Computed values

Co1 Ge1 Ni6 (space group No. 187), middle impurity pair by DFT (r2SCAN) => N(E) within ~0.4 eV of E_F 0.944 states/eV per atom, spin polarization P close to the Fermi level -61.97 %, net spin magnetisation per cell 10.54 Bohr magnetons, largest local spin magnetic moment μ_spin 2.104 Bohr magnetons, energy of the pair relative to the two isolated defects 0.015 eV